Calculated properties

## underdense amorphous InGaZnO4 of density 5.53 g/cm³, In atom (neighbours O at 2.08, 2.13, 2.13, 2.22 and 2.39 Å; nearest metal Zn at 3.13 Å; 2.81 Å from the defect) at an O vacancy holding one H (charge 0; as H on metal; the missing O was bonded to 3 In and 1 Ga; nearest metals In at 1.9 Å, Zn at 2.1 Å, In at 2.3 Å, Ga at 3.0 Å and Ga at 3.5 Å)
HSE06 on r²SCAN geometries results
remark: not checked against measurements; a learned potential made the glass; this method's Ga and In couplings were 30 to 70% too small in two measured radicals; the isotropic part lacks core polarization; this form is never the stable one in HSE06
isotropic hyperfine interaction with the indium-115 nucleus: 299 MHz
smallest-magnitude principal value of the ¹¹⁵In hyperfine tensor: 292 MHz
¹¹⁵In A-tensor principal value (middle by absolute value): 293 MHz
A_max(¹¹⁵In) (hyperfine principal value of largest magnitude): 313 MHz

## In-Ga-Zn oxide (amorphous, 4:1:1 metal atomic ratio), In atom (neighbours O at 2.11, 2.12, 2.14, 2.19, 2.24 and 2.38 Å; nearest metal In at 3.13 Å; 4.39 Å from the defect) at an O vacancy holding one H (charge 0; as H on metal; the missing O was bonded to 3 In and 1 Zn; nearest metals In at 1.9 Å, Ga at 1.9 Å, In at 2.5 Å, In at 3.0 Å and Zn at 3.0 Å)
LAK on r²SCAN geometries results
remark: not checked against measurements; a learned potential made the glass; the structure isn't a minimum in HSE06; it may ionize in a larger cell; the isotropic part lacks core polarization; this form is never the stable one in HSE06
isotropic hyperfine interaction with the indium-115 nucleus: 23.7 MHz
smallest-magnitude principal value of the ¹¹⁵In hyperfine tensor: 22.9 MHz
¹¹⁵In A-tensor principal value (middle by absolute value): 23.2 MHz
A_max(¹¹⁵In) (hyperfine principal value of largest magnitude): 24.8 MHz

## In-Ga-Zn oxide (amorphous, 2:1:1 metal atomic ratio), In atom (neighbours O at 2.06, 2.07, 2.09, 2.15 and 2.19 Å; nearest metal In at 3.08 Å; 4.14 Å from the defect) at an O vacancy holding one H (charge 0; as H on metal; the missing O was bonded to 1 In, 1 Ga and 1 Zn; nearest metals Zn at 2.0 Å, Ga at 2.2 Å, In at 2.2 Å, Ga at 3.0 Å and Zn at 3.5 Å)
LAK on r²SCAN geometries results
remark: not checked against measurements; a learned potential made the glass; the structure isn't a minimum in HSE06; it may ionize in a larger cell; the isotropic part lacks core polarization; this form is never the stable one in HSE06
isotropic hyperfine interaction with the indium-115 nucleus: 75.2 MHz
smallest-magnitude principal value of the ¹¹⁵In hyperfine tensor: 72.2 MHz
¹¹⁵In A-tensor principal value (middle by absolute value): 72.5 MHz
A_max(¹¹⁵In) (hyperfine principal value of largest magnitude): 80.8 MHz

## amorphous In-Ga-Zn oxide (In:Ga:Zn = 3:2:1), In atom (neighbours O at 2.08, 2.10, 2.17, 2.18 and 2.29 Å; nearest metal In at 3.20 Å; 2.25 Å from the defect) at an O vacancy (charge +1; the missing O was bonded to 3 In and 1 Ga; nearest metals Ga at 1.8 Å, In at 2.3 Å, In at 2.6 Å, In at 2.7 Å and In at 3.7 Å)
r2SCAN meta-GGA results
remark: not checked against measurements; a learned potential made the glass; this method's Ga and In couplings were 30 to 70% too small in two measured radicals; the isotropic part lacks core polarization; this form is never the stable one in HSE06
isotropic hyperfine interaction with the indium-115 nucleus: 579 MHz
smallest-magnitude principal value of the ¹¹⁵In hyperfine tensor: 560 MHz
¹¹⁵In A-tensor principal value (middle by absolute value): 562 MHz
A_max(¹¹⁵In) (hyperfine principal value of largest magnitude): 616 MHz

## non-crystalline In-Ga oxide of metal composition In:Ga = 1:1, In atom (neighbours O at 2.07, 2.10, 2.12 and 2.17 Å; nearest metal Ga at 2.99 Å; 2.06 Å from the defect) with the most spin in its sphere at an O vacancy (charge +1; the missing O was bonded to 3 In and 1 Ga; nearest metals In at 2.1 Å, In at 2.2 Å, In at 2.5 Å, Ga at 3.2 Å and Ga at 3.2 Å)
r2SCAN meta-GGA results
remark: not checked against measurements; a learned potential made the glass; this method's Ga and In couplings were 30 to 70% too small in two measured radicals; the isotropic part lacks core polarization; this form is never the stable one in HSE06
isotropic hyperfine interaction with the indium-115 nucleus: 2102 MHz
smallest-magnitude principal value of the ¹¹⁵In hyperfine tensor: 2038 MHz
¹¹⁵In A-tensor principal value (middle by absolute value): 2043 MHz
A_max(¹¹⁵In) (hyperfine principal value of largest magnitude): 2224 MHz

## non-crystalline In-Zn oxide of metal composition In:Zn = 1:1, In atom (neighbours O at 2.06, 2.08, 2.15, 2.31 and 2.35 Å; nearest metal Zn at 2.94 Å; 5.23 Å from the defect) at an O vacancy (charge +1; the missing O was bonded to 2 In and 3 Zn; nearest metals Zn at 1.9 Å, In at 2.2 Å, Zn at 2.4 Å, Zn at 2.6 Å and In at 2.6 Å)
r2SCAN meta-GGA results
remark: not checked against measurements; a learned potential made the glass; it may ionize in a larger cell; this method's Ga and In couplings were 30 to 70% too small in two measured radicals; the isotropic part lacks core polarization; this form is never the stable one in HSE06
isotropic hyperfine interaction with the indium-115 nucleus: 77.9 MHz
smallest-magnitude principal value of the ¹¹⁵In hyperfine tensor: 76.9 MHz
¹¹⁵In A-tensor principal value (middle by absolute value): 77.3 MHz
A_max(¹¹⁵In) (hyperfine principal value of largest magnitude): 79.6 MHz

## In-Ga-Zn oxide (amorphous, 3:1:1 metal atomic ratio), In atom (neighbours O at 2.13, 2.16, 2.24, 2.26 and 2.28 Å; H at 1.84 Å; nearest metal Ga at 3.01 Å; 1.84 Å from the defect) at an O vacancy holding one H (charge 0; as H on metal; the missing O was bonded to 3 In; nearest metals In at 2.0 Å, In at 2.1 Å, In at 2.1 Å, Ga at 3.5 Å and In at 3.8 Å)
LAK on r²SCAN geometries results
remark: not checked against measurements; a learned potential made the glass; it may ionize in a larger cell; the isotropic part lacks core polarization; this form is never the stable one in HSE06
isotropic hyperfine interaction with the indium-115 nucleus: 126 MHz
smallest-magnitude principal value of the ¹¹⁵In hyperfine tensor: 115 MHz
¹¹⁵In A-tensor principal value (middle by absolute value): 117 MHz
A_max(¹¹⁵In) (hyperfine principal value of largest magnitude): 146 MHz

## In-Ga-Zn oxide (amorphous, 1:2:1 metal atomic ratio), In atom (neighbours O at 2.13, 2.18, 2.20, 2.22 and 2.46 Å; nearest metal Zn at 3.15 Å; 1.93 Å from the defect) with the most spin in its sphere at an O vacancy (charge +1; the missing O was bonded to 1 In, 1 Ga and 1 Zn; nearest metals In at 1.9 Å, Zn at 2.0 Å, Ga at 2.7 Å, Zn at 3.4 Å and Ga at 3.5 Å)
LAK on r²SCAN geometries results
remark: not checked against measurements; a learned potential made the glass; it may ionize in a larger cell; the isotropic part lacks core polarization; this form is never the stable one in HSE06
isotropic hyperfine interaction with the indium-115 nucleus: 3666 MHz
smallest-magnitude principal value of the ¹¹⁵In hyperfine tensor: 3595 MHz
¹¹⁵In A-tensor principal value (middle by absolute value): 3596 MHz
A_max(¹¹⁵In) (hyperfine principal value of largest magnitude): 3809 MHz

## In-Ga-Zn oxide (amorphous, 1:4:1 metal atomic ratio), In atom (neighbours O at 2.17, 2.19, 2.21, 2.29, 2.29 and 2.34 Å; nearest metal Ga at 3.18 Å; 2.3 Å from the defect) at an O vacancy holding one H (charge 0; as H on metal; the missing O was bonded to 1 In, 2 Ga and 1 Zn; nearest metals Ga at 1.8 Å, Zn at 2.1 Å, In at 2.3 Å, Ga at 2.5 Å and Ga at 3.5 Å)
HSE06 on r²SCAN geometries results
remark: not checked against measurements; a learned potential made the glass; it may ionize in a larger cell; this method's Ga and In couplings were 30 to 70% too small in two measured radicals; the isotropic part lacks core polarization; this form is never the stable one in HSE06
isotropic hyperfine interaction with the indium-115 nucleus: 239 MHz
smallest-magnitude principal value of the ¹¹⁵In hyperfine tensor: 236 MHz
¹¹⁵In A-tensor principal value (middle by absolute value): 236 MHz
A_max(¹¹⁵In) (hyperfine principal value of largest magnitude): 243 MHz

## non-crystalline In-Zn oxide of metal composition In:Zn = 1:5, In atom (neighbours O at 2.10, 2.11, 2.18, 2.22 and 2.34 Å; nearest metal Zn at 3.01 Å; 6.63 Å from the defect) at an O vacancy (charge +1; the missing O was bonded to 2 In and 2 Zn; nearest metals Zn at 2.0 Å, In at 2.3 Å, Zn at 2.5 Å, In at 2.9 Å and Zn at 3.3 Å)
LAK on r²SCAN geometries results
remark: not checked against measurements; a learned potential made the glass; it may ionize in a larger cell; the isotropic part lacks core polarization; this form is never the stable one in HSE06
isotropic hyperfine interaction with the indium-115 nucleus: 89.0 MHz
smallest-magnitude principal value of the ¹¹⁵In hyperfine tensor: 88.0 MHz
¹¹⁵In A-tensor principal value (middle by absolute value): 89.0 MHz
A_max(¹¹⁵In) (hyperfine principal value of largest magnitude): 89.0 MHz

## In-Ga-Zn oxide (amorphous, 1:1:2 metal atomic ratio), In atom (neighbours O at 2.10, 2.13, 2.15, 2.16 and 2.18 Å; nearest metal Ga at 2.99 Å; 3.16 Å from the defect) at interstitial H (charge 0; as H on metal; nearest metals Zn at 1.7 Å, Zn at 1.7 Å, Ga at 2.7 Å, Zn at 3.1 Å and In at 3.2 Å)
HSE06 on r²SCAN geometries results
remark: a learned potential made the glass; the structure isn't a minimum in HSE06; this method's Ga and In couplings were 30 to 70% too small in two measured radicals; the isotropic part lacks core polarization; this form is never the stable one in HSE06
isotropic hyperfine interaction with the indium-115 nucleus: -53.7 MHz
smallest-magnitude principal value of the ¹¹⁵In hyperfine tensor: -52.7 MHz
¹¹⁵In A-tensor principal value (middle by absolute value): -53.7 MHz
A_max(¹¹⁵In) (hyperfine principal value of largest magnitude): -54.6 MHz

## non-crystalline In-Zn oxide of metal composition In:Zn = 1:3, In atom (neighbours O at 2.16, 2.18, 2.19, 2.20, 2.24 and 2.45 Å; nearest metal Zn at 2.96 Å; 4.02 Å from the defect) at an O vacancy (charge +1; the missing O was bonded to 1 In and 3 Zn; nearest metals Zn at 1.6 Å, In at 2.1 Å, Zn at 2.1 Å, Zn at 2.5 Å and Zn at 3.1 Å)
HSE06 on r²SCAN geometries results
remark: not checked against measurements; a learned potential made the glass; it may ionize in a larger cell; this method's Ga and In couplings were 30 to 70% too small in two measured radicals; the isotropic part lacks core polarization; this form is never the stable one in HSE06
isotropic hyperfine interaction with the indium-115 nucleus: 108 MHz
smallest-magnitude principal value of the ¹¹⁵In hyperfine tensor: 107 MHz
¹¹⁵In A-tensor principal value (middle by absolute value): 108 MHz
A_max(¹¹⁵In) (hyperfine principal value of largest magnitude): 109 MHz

## non-crystalline In-Zn oxide of metal composition In:Zn = 2:1, In atom (neighbours O at 2.04, 2.10, 2.12, 2.21 and 2.24 Å; nearest metal In at 3.21 Å; 3.35 Å from the defect) at an O vacancy holding two H (charge +1; as two H on metals; the missing O was bonded to 3 In and 1 Zn; nearest metals In at 2.2 Å, In at 2.2 Å, In at 2.5 Å, Zn at 2.6 Å and In at 3.3 Å)
LAK on r²SCAN geometries results
remark: a learned potential made the glass; the structure isn't a minimum in HSE06; the isotropic part lacks core polarization; this form is never the stable one in HSE06
isotropic hyperfine interaction with the indium-115 nucleus: -24.4 MHz
smallest-magnitude principal value of the ¹¹⁵In hyperfine tensor: -15.9 MHz
¹¹⁵In A-tensor principal value (middle by absolute value): -28.3 MHz
A_max(¹¹⁵In) (hyperfine principal value of largest magnitude): -28.9 MHz

## In-Ga-Zn oxide (amorphous, 2:1:3 metal atomic ratio), In atom (neighbours O at 2.06, 2.10, 2.15, 2.18 and 2.21 Å; nearest metal Zn at 3.07 Å; 4.63 Å from the defect) at an O vacancy holding one H (charge 0; as H on metal; the missing O was bonded to 2 In and 2 Zn; nearest metals Zn at 1.9 Å, In at 2.0 Å, Zn at 2.0 Å, In at 2.5 Å and In at 3.5 Å)
HSE06 on r²SCAN geometries results
remark: not checked against measurements; a learned potential made the glass; it may ionize in a larger cell; this method's Ga and In couplings were 30 to 70% too small in two measured radicals; the isotropic part lacks core polarization; this form is never the stable one in HSE06
isotropic hyperfine interaction with the indium-115 nucleus: 90.0 MHz
smallest-magnitude principal value of the ¹¹⁵In hyperfine tensor: 89.0 MHz
¹¹⁵In A-tensor principal value (middle by absolute value): 89.0 MHz
A_max(¹¹⁵In) (hyperfine principal value of largest magnitude): 92.0 MHz

## amorphous In-Ga-Zn oxide (In:Ga:Zn = 10:1:1), In atom (neighbours O at 1.97, 2.09, 2.10, 2.23 and 2.33 Å; nearest metal In at 3.13 Å; 2.97 Å from the defect) at interstitial H (charge 0; as H on metal; nearest metals Zn at 1.8 Å, In at 2.4 Å, Ga at 2.7 Å, In at 3.0 Å and Ga at 3.1 Å)
HSE06 on r²SCAN geometries results
remark: a learned potential made the glass; this method's Ga and In couplings were 30 to 70% too small in two measured radicals; the isotropic part lacks core polarization; this form is never the stable one in HSE06
isotropic hyperfine interaction with the indium-115 nucleus: -26.7 MHz
smallest-magnitude principal value of the ¹¹⁵In hyperfine tensor: -25.6 MHz
¹¹⁵In A-tensor principal value (middle by absolute value): -26.3 MHz
A_max(¹¹⁵In) (hyperfine principal value of largest magnitude): -28.2 MHz

## non-crystalline In-Ga oxide of metal composition In:Ga = 1:5, In atom (neighbours O at 2.07, 2.10, 2.11, 2.12 and 2.39 Å; nearest metal Ga at 3.08 Å; 6.15 Å from the defect) at an O vacancy holding one H (charge 0; as H on metal; the missing O was bonded to 3 Ga; nearest metals Ga at 1.8 Å, Ga at 2.0 Å, Ga at 2.7 Å, Ga at 3.1 Å and Ga at 3.4 Å)
r2SCAN meta-GGA results
remark: not checked against measurements; a learned potential made the glass; this method's Ga and In couplings were 30 to 70% too small in two measured radicals; the isotropic part lacks core polarization; this form is never the stable one in HSE06
isotropic hyperfine interaction with the indium-115 nucleus: 201 MHz
smallest-magnitude principal value of the ¹¹⁵In hyperfine tensor: 199 MHz
¹¹⁵In A-tensor principal value (middle by absolute value): 200 MHz
A_max(¹¹⁵In) (hyperfine principal value of largest magnitude): 206 MHz

## In-Ga-Zn oxide (amorphous, 5:1:6 metal atomic ratio), In atom (neighbours O at 2.09, 2.14, 2.16, 2.22 and 2.24 Å; nearest metal In at 3.30 Å; 4.43 Å from the defect) at an O vacancy (charge +1; the missing O was bonded to 1 In, 1 Ga and 1 Zn; nearest metals Zn at 1.7 Å, Ga at 1.9 Å, In at 2.7 Å, Zn at 3.3 Å and Zn at 3.3 Å)
r2SCAN meta-GGA results
remark: not checked against measurements; a learned potential made the glass; it may ionize in a larger cell; this method's Ga and In couplings were 30 to 70% too small in two measured radicals; the isotropic part lacks core polarization; this form is never the stable one in HSE06
isotropic hyperfine interaction with the indium-115 nucleus: 100 MHz
smallest-magnitude principal value of the ¹¹⁵In hyperfine tensor: 98.0 MHz
¹¹⁵In A-tensor principal value (middle by absolute value): 99.0 MHz
A_max(¹¹⁵In) (hyperfine principal value of largest magnitude): 103 MHz

## amorphous In-Ga oxide (In:Ga = 3:1), In atom (neighbours O at 2.12, 2.12, 2.18, 2.19 and 2.23 Å; nearest metal Ga at 3.30 Å; 5.07 Å from the defect) at an O vacancy (charge +1; the missing O was bonded to 4 In; nearest metals In at 2.0 Å, In at 2.2 Å, In at 2.3 Å, In at 3.0 Å and Ga at 3.2 Å)
r2SCAN meta-GGA results
remark: not checked against measurements; a learned potential made the glass; it may ionize in a larger cell; this method's Ga and In couplings were 30 to 70% too small in two measured radicals; the isotropic part lacks core polarization; this form is never the stable one in HSE06
isotropic hyperfine interaction with the indium-115 nucleus: 162 MHz
smallest-magnitude principal value of the ¹¹⁵In hyperfine tensor: 161 MHz
¹¹⁵In A-tensor principal value (middle by absolute value): 161 MHz
A_max(¹¹⁵In) (hyperfine principal value of largest magnitude): 163 MHz

## non-crystalline In-Ga oxide of metal composition In:Ga = 1:2, In atom (neighbours O at 2.06, 2.11, 2.14, 2.16 and 2.22 Å; nearest metal In at 2.95 Å; 2.22 Å from the defect) at an O vacancy (charge +1; the missing O was bonded to 2 In and 2 Ga; nearest metals Ga at 1.8 Å, In at 2.1 Å, In at 2.2 Å, Ga at 2.5 Å and Ga at 3.8 Å)
HSE06 on r²SCAN geometries results
remark: not checked against measurements; a learned potential made the glass; this method's Ga and In couplings were 30 to 70% too small in two measured radicals; the isotropic part lacks core polarization; this form is never the stable one in HSE06
isotropic hyperfine interaction with the indium-115 nucleus: 112 MHz
smallest-magnitude principal value of the ¹¹⁵In hyperfine tensor: 101 MHz
¹¹⁵In A-tensor principal value (middle by absolute value): 102 MHz
A_max(¹¹⁵In) (hyperfine principal value of largest magnitude): 133 MHz

## amorphous In-Ga-Zn oxide (In:Ga:Zn = 2:3:1), In atom (neighbours O at 2.09, 2.16, 2.23, 2.25, 2.26 and 2.28 Å; nearest metal Ga at 3.09 Å; 4.36 Å from the defect) at an O vacancy (charge +1; the missing O was bonded to 1 In and 2 Ga; nearest metals Ga at 1.9 Å, In at 2.6 Å, Ga at 2.8 Å, In at 3.2 Å and Ga at 3.5 Å)
LAK on r²SCAN geometries results
remark: not checked against measurements; a learned potential made the glass; it may ionize in a larger cell; the isotropic part lacks core polarization; this form is never the stable one in HSE06
isotropic hyperfine interaction with the indium-115 nucleus: 140 MHz
smallest-magnitude principal value of the ¹¹⁵In hyperfine tensor: 139 MHz
¹¹⁵In A-tensor principal value (middle by absolute value): 139 MHz
A_max(¹¹⁵In) (hyperfine principal value of largest magnitude): 141 MHz

## amorphous In2O3, In atom (neighbours O at 2.10, 2.14, 2.20, 2.21 and 2.32 Å; nearest metal In at 3.25 Å; 4.85 Å from the defect) at an O vacancy (charge +1; the missing O was bonded to 4 In; nearest metals In at 1.9 Å, In at 2.2 Å, In at 2.2 Å, In at 2.7 Å and In at 4.0 Å)
HSE06 on r²SCAN geometries results
remark: not checked against measurements; a learned potential made the glass; it may ionize in a larger cell; this method's Ga and In couplings were 30 to 70% too small in two measured radicals; the isotropic part lacks core polarization; this form is never the stable one in HSE06
isotropic hyperfine interaction with the indium-115 nucleus: 91.0 MHz
smallest-magnitude principal value of the ¹¹⁵In hyperfine tensor: 88.0 MHz
¹¹⁵In A-tensor principal value (middle by absolute value): 89.0 MHz
A_max(¹¹⁵In) (hyperfine principal value of largest magnitude): 96.0 MHz

## In-Ga-Zn oxide (amorphous, 3:1:2 metal atomic ratio), In atom (neighbours O at 2.03, 2.10, 2.11 and 2.13 Å; nearest metal Zn at 2.99 Å; 2.29 Å from the defect) at an O vacancy (charge +1; the missing O was bonded to 3 In; nearest metals In at 2.1 Å, In at 2.3 Å, In at 3.0 Å, Zn at 3.4 Å and Zn at 3.4 Å)
r2SCAN meta-GGA results
remark: not checked against measurements; a learned potential made the glass; it may ionize in a larger cell; this method's Ga and In couplings were 30 to 70% too small in two measured radicals; the isotropic part lacks core polarization; this form is never the stable one in HSE06
isotropic hyperfine interaction with the indium-115 nucleus: 456 MHz
smallest-magnitude principal value of the ¹¹⁵In hyperfine tensor: 440 MHz
¹¹⁵In A-tensor principal value (middle by absolute value): 444 MHz
A_max(¹¹⁵In) (hyperfine principal value of largest magnitude): 484 MHz

## In-Ga-Zn oxide (amorphous, 4:2:3 metal atomic ratio), In atom (neighbours O at 2.15, 2.17, 2.18, 2.20, 2.22 and 2.25 Å; nearest metal Zn at 2.98 Å; 4.58 Å from the defect) at interstitial H (charge 0; as H on metal; nearest metals Zn at 1.8 Å, Ga at 2.6 Å, Zn at 2.8 Å, In at 2.8 Å and In at 3.1 Å)
HSE06 on r²SCAN geometries results
remark: a learned potential made the glass; the structure isn't a minimum in HSE06; this method's Ga and In couplings were 30 to 70% too small in two measured radicals; the isotropic part lacks core polarization; this form is never the stable one in HSE06
isotropic hyperfine interaction with the indium-115 nucleus: 49.2 MHz
smallest-magnitude principal value of the ¹¹⁵In hyperfine tensor: 44.0 MHz
¹¹⁵In A-tensor principal value (middle by absolute value): 44.5 MHz
A_max(¹¹⁵In) (hyperfine principal value of largest magnitude): 59.1 MHz